Crystal  Symmetry  Case  Method  Lowest optical phonon frequency at Γ (imaginary shown as negative) [cm-1]
Au5Mn2Sb  I4/mmm  -  SevenNet-0 (machine-learned potential)  -42.05
LaCuGe  P-6m2  +1.5% biaxial strain in the (0001) plane  PBEsol  100.3
C4H12F4O2Se2Sn2  #2  -  rVV10  51.56
In2Ga5As5Sb2  #160  -  SevenNet-0 (machine-learned potential)  23.43
Ni6HfGe4  #187  -  PET-OMat-S (machine-learned potential)  81.92
Sr5O4Se  #12  -  MACE-MPA-0 (machine-learned potential)  60.08
L12 TiPd3  -  biaxially strained by -1.2% in the (111) plane  SevenNet-l3i5 (machine-learned potential)  34.40
C4H3BrN2  #14  1 GPa  r2SCAN+D3(BJ)  27.68
La2Pd3CuIn4  #115  -  PET-OMAD-S (machine-learned potential)  -53.82
IrPtNi2Si5  #44  -  SevenNet-l3i5 (machine-learned potential)  33.18
Mo3PtB4  #47  -  PET-OMat-S (machine-learned potential)  88.61
CoNi2Ga  #123  -  PBEsol  163.9